{"compound": "D019 ZrNi3", "space_group": "P63/mmc", "method": "r2SCAN", "theoretical density [g/cm^3]": 8.65, "energy relative to competing phases [meV per atom]": -32, "cohesive energy Ec [eV per atom]": 5.35, "total DOS at the Fermi energy [per eV per atom]": 0.33, "experiment": "density = 8.3 g/cm³"}
{"compound": "MoB4 (molybdenum boride)", "space_group": "#71", "method": "Meep, on r2SCAN", "wire-grid PER at 365 nm [dB]": 43.6, "optical transmission through the wire-grid polarizer (WGP) at 365 nm [%]": 61}
{"compound": "CsAgF2", "space_group": "P4/mmm", "method": "r2SCAN", "formation energy per atom [eV per atom]": -2.0}
{"compound": "CaTa3O6 (calcium tantalum oxide)", "space_group": "#71", "method": "r2SCAN", "modulus of elasticity in shear [GPa]": 111, "elastic modulus (E) [GPa]": 283}
{"compound": "Al2ZnO4 spinel", "space_group": "#227", "system": "(311) surface plane", "method": "r2SCAN", "remark": "may be polar", "specific surface energy [J/m^2]": 2.0}
{"compound": "GeAsP", "space_group": "#55", "system": "temperature: 900, bands: hse06, carriers: holes, doping: 19", "method": "strained cells' stresses (r2SCAN+rVV10)", "input longitudinal modulus for the AMSET calculation [GPa]": 60}
{"compound": "Al2MgSiP4", "space_group": "#26", "method": "r2SCAN", "volume [A^3/atom]": 21}
{"compound": "TiP2Se6", "space_group": "#146", "method": "HSE06", "calculated energy gap [eV]": 1.9}